Within ωB97X-D3(BJ), the gas-phase ligand exchange WBr5 + GeH4 → WHBr4 + GeH3Br is found to have a length of the reacting W–Br bond in the first reactant of 2.39 Å, a MBO of the reacting W–Br bond in reactant 1 of 1.20, a Hirshfeld stockholder charge of the first reactant's tungsten atom of 0.39 e, a reacting Ge-H bond distance in reactant 2 of 1.53 Å, a Ge-H Mayer BO (reacting bond, reactant 2) of 0.96 and a q(Ge) (Hirshfeld, second reactant) of 0.24 e.

Within ωB97X-D3(BJ), the complex of W(CH<sub>3</sub>)<sub>4</sub>Br with Al(CH<sub>3</sub>)<sub>2</sub>Br formed when W(CH<sub>3</sub>)<sub>3</sub>Br<sub>2</sub> and Al(CH<sub>3</sub>)<sub>3</sub> exchange ligands in the gas phase (total electron spin 1/2) is found to have a scissile W–Br bond distance of 2.69 Å, a MBO(W–Br) for the bond broken during the reaction of 0.51, a scissile Al–C bond distance of 3.85 Å, a MBO(Al–C) for the bond broken during the reaction of 0.00, a W–C distance (bond formed in the reaction) of 2.12 Å and a W–C Mayer BO (bond made in the reaction) of 1.15.

Within ωB97X-D3(BJ), the pre-reaction complex of the gas-phase protolysis W(CH<sub>3</sub>O)<sub>2</sub>Br<sub>3</sub> + CH<sub>3</sub>OH → W(CH<sub>3</sub>O)<sub>3</sub>Br<sub>2</sub> + HBr (total electron spin 1/2) is found to have a scissile W–Br bond distance of 2.57 Å, a MBO(W–Br) for the bond broken during the reaction of 0.78, a scissile H–O bond distance of 0.97 Å, a MBO(H–O) for the bond broken during the reaction of 0.91, a W–O distance (bond formed in the reaction) of 2.20 Å and a W–O Mayer BO (bond made in the reaction) of 0.40.